With r2SCAN, we obtain for Ge3C(11-20) surface in P-6m2 (5.5 Å thin film) an E_vac − E_F of 4.66 eV.
Calculations on InGaTe2(11-20) surface in R-3m (8.5 Å thin film) with PBE yield an E_vac − E_F of 4.51 eV.